Calculated properties

compound, space group, method, remark, bulk modulus divided by modulus of rigidity, longitudinal speed of sound [km/s], S-wave velocity VS [km/s], mean sound velocity vm [km/s], Debye temperature [K], "κph,min [W/(m K)]"
Ti4MoCo intermetallic, "Cmmm, orthorhombic", r²SCAN, "metallic, and in good metals electrons carry most of the heat", 2.26, 5.92, 3.13, 3.50, 416, 1.1
Sc4AsSe3, "Cmmm, orthorhombic", r²SCAN, "metallic, and in good metals electrons carry most of the heat", 1.70, 5.56, 3.19, 3.54, 385, 0.89
MgZn2-type Li2Ca, -, r²SCAN, "metallic, and in good metals electrons carry most of the heat", 1.91, 5.04, 2.80, 3.12, 304, 0.64
Sc2RhPt9 intermetallic, "P4/mmm, tetragonal", r²SCAN, "metallic, and in good metals electrons carry most of the heat", 2.51, 4.50, 2.29, 2.57, 307, 0.81
CuInZrSe3, P21/m, r²SCAN, -, 1.73, 3.35, 1.91, 2.13, 218, 0.47
MgRhPt2 intermetallic, "P4/mmm, tetragonal", r²SCAN, "metallic, and in good metals electrons carry most of the heat", 2.24, 4.74, 2.51, 2.81, 340, 0.90
strontium cobalt palladium oxide Sr2CoPdO6, "P-1, triclinic", r2SCAN+U, -, 2.62, 5.53, 2.78, 3.12, 402, 1.2
Ir8Zn intermetallic, "I4/mmm, tetragonal", r²SCAN, "metallic, and in good metals electrons carry most of the heat", 1.91, 5.18, 2.88, 3.21, 394, 1.0
Hg3Te2IBr, "C2/m, monoclinic", r2SCAN+rVV10, -, 2.66, 2.13, 1.06, 1.19, 111, 0.23
C18H20N2O4S2, "P-1, triclinic", r2SCAN+rVV10, -, 1.98, 4.20, 2.31, 2.57, 364, 1.1
HfTa2C2, Immm, r²SCAN, "metallic, and in good metals electrons carry most of the heat", 1.58, 5.55, 3.25, 3.61, 449, 1.2
lanthanum nickel antimonide LaNi4Sb12, "Im-3, cubic", r²SCAN, "metallic, and in good metals electrons carry most of the heat", 2.90, 3.89, 1.89, 2.12, 221, 0.52
Sr2SmCu2TaO8, "P4/mmm, tetragonal", r²SCAN, -, 1.88, 6.02, 3.36, 3.74, 478, 1.3
Sc3Ru3Ge2As, "P-62m, hexagonal", r²SCAN, "metallic, and in good metals electrons carry most of the heat", 1.73, 6.19, 3.54, 3.93, 462, 1.2
PbTbCuSe3, Pnma, r²SCAN, -, 2.02, 3.38, 1.84, 2.06, 211, 0.47
Mg2PdAl3 intermetallic, "R-3m, rhombohedral", r²SCAN, "metallic, and in good metals electrons carry most of the heat", 1.81, 6.40, 3.61, 4.02, 464, 1.1